Simulation summary

Within r2SCAN on HSE06 geometries, technetium substituting for zinc in zincite (OZn) (charge +2, spin 1/2, about Cs symmetry, nucleus: O with 1 Tc at 1.90 Å and 3 Zn at 2.05 to 2.10 Å, 1.9 Å from the atom with the most spin, mean of 2 alike) (remark: the ground state is unsure; in a test radical the isotropic part was over 25% off the all-electron value) is found to have an isotropic part of the ¹⁷O hyperfine tensor of -1.53 MHz and an A_dip(¹⁷O) (A∥ = A_iso + 2A_dip) of -4.35 MHz.
The Hᵢ–La_Al center in α-alumina (space group R3̄c) (charge 0, spin 1/2, about C1 symmetry, nucleus: O with 3 Al at 1.86 to 1.92 Å, 1 H at 2.01 Å and 1 La at 2.49 Å, 2.01 Å from the atom with the most spin) was studied in PBEsol on HSE06 geometries (remark: this charge is never the stable one), where its isotropic part of the ¹⁷O hyperfine tensor equals -48.1 MHz, its A_dip(¹⁷O) (A∥ = A_iso + 2A_dip) equals -13.7 MHz, its quadrupolar coupling constant χ of oxygen-17 equals 2.70 MHz and its site spin magnetisation (Voronoi-cell integration) equals 0.080 electrons.
Within r2SCAN on HSE06 geometries, the Ta_Hf–C_O center in HfZrO₄ (HZO) (space group Pc) (polar orthorhombic phase, Hf and Zr in alternate (001) planes, charge 0, spin 1/2, on the O site with 2 Hf and 1 Zr at a mean 2.11 Å, about C1 symmetry, nucleus: O with 2 Hf at 2.05 to 2.15 Å and 1 Zr at 2.14 Å, 2.72 Å from the atom with the most spin) (remark: this charge is never the stable one; in a test radical the isotropic part was over 25% off the all-electron value) is found to have an isotropic part of the ¹⁷O hyperfine tensor of -19.3 MHz and an A_dip(¹⁷O) (A∥ = A_iso + 2A_dip) of -6.63 MHz.
C on O's site next to Ta on Hf's site in HfO2 (space group Pca21) (charge 0, spin 1/2, on the O site with 3 Hf at a mean 2.10 Å, about C1 symmetry, nucleus: O with 3 Hf at 2.03 to 2.13 Å, 2.91 Å from the atom with the most spin) was studied in DD-PBE0 on HSE06 geometries (remark: this charge is never the stable one; the electron may be partly the host's own), where its isotropic part of the ¹⁷O hyperfine tensor equals -8.62 MHz, its A_dip(¹⁷O) (A∥ = A_iso + 2A_dip) equals -2.78 MHz, its quadrupolar coupling constant χ of oxygen-17 equals 1.76 MHz and its site spin magnetisation (Voronoi-cell integration) equals 0.017 electrons.
Within PBEsol on HSE06 geometries, the Sr_Zr–Nb_Zr center in monoclinic zirconia (space group P2₁/c) (charge -2, spin 1/2, about C1 symmetry, nucleus: O with 3 Zr at 2.07 to 2.34 Å and 1 Nb at 2.29 Å, 2.29 Å from the atom with the most spin) is found to have an isotropic part of the ¹⁷O hyperfine tensor of -0.03 MHz, an A_dip(¹⁷O) (A∥ = A_iso + 2A_dip) of -2.96 MHz and a site spin magnetisation (Voronoi-cell integration) of 0.031 electrons.
The In_Sn–Ga_Sn center in cassiterite (tin dioxide) (charge -1, spin 1/2, about Cs symmetry, nucleus: O with 1 Ga at 2.13 Å, 1 Sn at 2.16 Å and 1 In at 2.28 Å, with the most spin) was studied in DD-PBE0 on HSE06 geometries, where its isotropic part of the ¹⁷O hyperfine tensor equals -50.8 MHz, its A_dip(¹⁷O) (A∥ = A_iso + 2A_dip) equals -133 MHz, its quadrupolar coupling constant χ of oxygen-17 equals -13.8 MHz and its site spin magnetisation (Voronoi-cell integration) equals 0.915 electrons.
Within HSE06, the Sn_In–Mg_In center in bixbyite indium oxide (charge +1, spin 1/2, on the In site with 6 O at a mean 2.18 Å and the In site with 6 O at a mean 2.19 Å, about C1 symmetry, nucleus: O with 1 Mg at 2.09 Å and 3 In at 2.20 to 2.25 Å, 2.55 Å from the atom with the most spin) is found to have an isotropic part of the ¹⁷O hyperfine tensor of -29.1 MHz, an A_dip(¹⁷O) (A∥ = A_iso + 2A_dip) of -25.7 MHz, a quadrupolar coupling constant χ of oxygen-17 of -1.90 MHz, an EFG asymmetry (V_xx − V_yy)/V_zz of 0.77, a site spin magnetisation (Voronoi-cell integration) of 0.153 electrons and an atomic s spin population ρ_s (PAW sphere) of 0.005 electrons.
Within DD-PBE0 on HSE06 geometries, C on O's site next to interstitial Cu in α-quartz SiO2 (space group P3221) (charge +2, spin 1/2, about C1 symmetry, nucleus: O with 2 Si at 1.68 to 1.69 Å and 1 Cu at 1.86 Å, 2.54 Å from the atom with the most spin) (remark: may be spin-contaminated) is found to have an isotropic part of the ¹⁷O hyperfine tensor of 24.7 MHz, an A_dip(¹⁷O) (A∥ = A_iso + 2A_dip) of 5.59 MHz, a quadrupolar coupling constant χ of oxygen-17 of 5.40 MHz and a site spin magnetisation (Voronoi-cell integration) of -0.015 electrons.
The point defect Au_Mg in MgO (magnesium oxide) (charge +2, spin 1/2, about D4h symmetry, nucleus: O with 1 Au at 2.02 Å and 5 Mg at 2.15 to 2.26 Å, 2.02 Å from the atom with the most spin, mean of 4 alike) was studied in HSE06, where its isotropic part of the ¹⁷O hyperfine tensor equals -8.06 MHz, its A_dip(¹⁷O) (A∥ = A_iso + 2A_dip) equals -5.29 MHz, its quadrupolar coupling constant χ of oxygen-17 equals -8.76 MHz, its EFG asymmetry (V_xx − V_yy)/V_zz equals 0.01, its site spin magnetisation (Voronoi-cell integration) equals 0.025 electrons and its atomic s spin population ρ_s (PAW sphere) equals 0.001 electrons.
The point defect Ni_Hf in hafnon (hafnium silicate) (charge 0, spin 1, about C1 symmetry, nucleus: O with 1 Si at 1.61 Å, 1 Ni at 2.05 Å and 1 Hf at 2.21 Å, 2.05 Å from the atom with the most spin) was studied in r2SCAN on HSE06 geometries (remark: in a test radical the isotropic part was over 25% off the all-electron value), where its isotropic part of the ¹⁷O hyperfine tensor equals -26.3 MHz and its A_dip(¹⁷O) (A∥ = A_iso + 2A_dip) equals -4.06 MHz.
The point defect Os_Ti in rutile titanium dioxide (charge +1, spin 3/2, about D2h symmetry, nucleus: O with 1 Os at 1.94 Å and 2 Ti at 2.00 to 2.01 Å, 1.94 Å from the atom with the most spin, mean of 4 alike) was studied in HSE06, where its isotropic part of the ¹⁷O hyperfine tensor equals -2.74 MHz, its A_dip(¹⁷O) (A∥ = A_iso + 2A_dip) equals 4.23 MHz, its quadrupolar coupling constant χ of oxygen-17 equals -3.55 MHz, its EFG asymmetry (V_xx − V_yy)/V_zz equals 0.86, its site spin magnetisation (Voronoi-cell integration) equals 0.147 electrons and its atomic s spin population ρ_s (PAW sphere) equals 0.002 electrons.
The Li_Ga–Hf_Ga center in beta-gallium oxide (space group C2/m) (charge +1, spin 1, on the Ga site with 4 O at a mean 1.84 Å and the Ga site with 6 O at a mean 2.00 Å, about C1 symmetry, nucleus: O with 1 Li at 1.94 Å and 2 Ga at 2.01 to 2.02 Å, with the most spin) was studied in PBEsol on HSE06 geometries, where its isotropic part of the ¹⁷O hyperfine tensor equals -12.1 MHz, its A_dip(¹⁷O) (A∥ = A_iso + 2A_dip) equals -48.0 MHz, its quadrupolar coupling constant χ of oxygen-17 equals -9.05 MHz and its site spin magnetisation (Voronoi-cell integration) equals 0.689 electrons.
Al on Ge's site next to P on Ge's site in α-quartz GeO2 (space group P3121) (charge +1, spin 1/2, about C1 symmetry, nucleus: O with 1 Al at 1.71 Å and 1 Ge at 1.73 Å, 2.7 Å from the atom with the most spin) was studied in DD-PBE0 on HSE06 geometries (remark: HSE06, which gave the structure, may spread the hole too far), where its isotropic part of the ¹⁷O hyperfine tensor equals -13.1 MHz, its A_dip(¹⁷O) (A∥ = A_iso + 2A_dip) equals -12.0 MHz, its quadrupolar coupling constant χ of oxygen-17 equals -5.71 MHz and its site spin magnetisation (Voronoi-cell integration) equals 0.067 electrons.
Within HSE06, the Fᵢ–W_In center in InGaZnO₄ (IGZO) (space group P2/m) (Ga and Zn ordered in rows, charge +1, spin 1/2, on the In site with 6 O at a mean 2.19 Å, about Cs symmetry, nucleus: O with 1 Zn at 2.05 Å, 1 W at 2.08 Å and 2 In at 2.13 to 2.19 Å, 2.08 Å from the atom with the most spin, mean of 2 alike) (remark: sensitive to the k-mesh) is found to have an isotropic part of the ¹⁷O hyperfine tensor of -1.34 MHz, an A_dip(¹⁷O) (A∥ = A_iso + 2A_dip) of -3.99 MHz, a quadrupolar coupling constant χ of oxygen-17 of -0.82 MHz, an EFG asymmetry (V_xx − V_yy)/V_zz of 0.67, a site spin magnetisation (Voronoi-cell integration) of 0.039 electrons and a p-projected spin magnetization within the atom's PAW sphere of 0.006 electrons.
The F_O–Ca_Y center in cubic yttrium oxide (space group Ia3̄) (charge +1, spin 1/2, on the Y site with 6 O at a mean 2.28 Å, about C1 symmetry, nucleus: O with 4 Y at 2.26 to 2.34 Å, 2.86 Å from the atom with the most spin) was studied in PBEsol on HSE06 geometries, where its isotropic part of the ¹⁷O hyperfine tensor equals -4.12 MHz, its A_dip(¹⁷O) (A∥ = A_iso + 2A_dip) equals -12.9 MHz, its quadrupolar coupling constant χ of oxygen-17 equals -1.51 MHz and its site spin magnetisation (Voronoi-cell integration) equals 0.085 electrons.
Within r2SCAN on HSE06 geometries, the O_N–N_O center in sinoite (disilicon dinitride oxide) (charge +1, spin 1/2, about C1 symmetry, nucleus: O with 3 Si at 1.77 to 1.79 Å, part of the defect, 2.86 Å from the atom with the most spin) (remark: in a test radical the isotropic part was over 25% off the all-electron value) is found to have an isotropic part of the ¹⁷O hyperfine tensor of 3.54 MHz and an A_dip(¹⁷O) (A∥ = A_iso + 2A_dip) of -0.10 MHz.
The point defect Ag_Ti in tetragonal strontium titanate (space group I4/mcm) (charge -2, spin 1/2, about Ci symmetry, nucleus: O with 2 Ti at 1.88 to 2.01 Å and 2 Sr at 2.57 to 2.65 Å, 5.9 Å from the atom with the most spin, mean of 2 alike) was studied in r2SCAN on HSE06 geometries (remark: some of the distortion may be the host's own; in a test radical the isotropic part was over 25% off the all-electron value), where its isotropic part of the ¹⁷O hyperfine tensor equals -3.00 MHz and its A_dip(¹⁷O) (A∥ = A_iso + 2A_dip) equals -0.87 MHz.
The Hᵢ–Ge_La center in hexagonal lanthanum oxide (space group P3̄m1) (charge +1, spin 1/2, about Cs symmetry, nucleus: O with 1 Ge at 1.88 Å and 3 La at 2.52 to 2.60 Å, 1.88 Å from the atom with the most spin) was studied in PBEsol on HSE06 geometries (remark: this charge is never the stable one), where its isotropic part of the ¹⁷O hyperfine tensor equals -79.7 MHz, its A_dip(¹⁷O) (A∥ = A_iso + 2A_dip) equals -16.3 MHz, its quadrupolar coupling constant χ of oxygen-17 equals -4.65 MHz and its site spin magnetisation (Voronoi-cell integration) equals 0.120 electrons.